DFT results

When Li2Mg2SiTe(0001) surface (R-3m) is calculated with DFT-r2SCAN, the surface energy is 0.4 J/m2.
We ran DFT-r2SCAN on MgPdSn(01-15) surface (R-3m) and found that its surface energy is 1.0 J/m2.